{"compound": "Si22C22O33H66 model of organosilicate glass (SiCOH) with a methyl-to-silicon ratio of 1", "system": "reaction Si-O + CH3OH → Si-OCH3 + H-O of one molecule with one Si-O bond, at one 1.63 Å bond picked for a low transition state, with the attacked Si bonded to 3 O and 1 C, and the leaving O to 2 Si at an angle of 132° to the bond", "method": "r²SCAN+rVV10", "remark": "the glass is a bond-switching model", "zero-point correction to the energy of the molecule beside the bond before it reacts (relative to the free gas and the empty glass) [eV]": 0.06, "zero-point correction to the reaction energy (from the free gas and the empty glass) [eV]": 0.06}
{"compound": "amorphous GeSe2 network", "system": "reaction Ge-Se + HCl → Ge-Cl + H-Se of one molecule with one Ge-Se bond, at one 2.5 Å bond picked for a low transition state, with the attacked Ge bonded to 3 Se, and the leaving Se to 2 Ge at an angle of 93° to the bond", "method": "r²SCAN+rVV10", "remark": "a learned potential made the glass", "zero-point correction to the energy of the molecule beside the bond before it reacts (relative to the free gas and the empty glass) [eV]": 0.03, "zero-point correction to the transition-state energy (relative to the free gas and the empty glass) [eV]": 0.00, "zero-point correction to the reaction energy (from the free gas and the empty glass) [eV]": 0.04}
{"compound": "BSG (Si30B8O72, B:Si = 4:15)", "system": "reaction B-O + HCl → B-Cl + H-O of one molecule with one B-O bond, at one 1.36 Å bond picked as typical, with the attacked B bonded to 3 O, and the leaving O to 1 B and 1 Si at an angle of 143° to the bond", "method": "r²SCAN+rVV10", "remark": "the glass is a bond-switching model", "zero-point correction to the energy of the molecule beside the bond before it reacts (relative to the free gas and the empty glass) [eV]": 0.06, "zero-point correction to the reaction energy (from the free gas and the empty glass) [eV]": 0.12}
{"compound": "amorphous InGaZnO4 network", "system": "reaction Zn-O + H2 → Zn-H + H-O of one molecule with one Zn-O bond, at one 1.99 Å bond picked as typical, with the attacked Zn bonded to 4 O, and the leaving O to 3 Zn and 1 In at angles of 107°, 108° and 126° to the bond", "method": "r²SCAN+rVV10", "remark": "a learned potential made the glass", "zero-point correction to the energy of the molecule beside the bond before it reacts (relative to the free gas and the empty glass) [eV]": 0.18}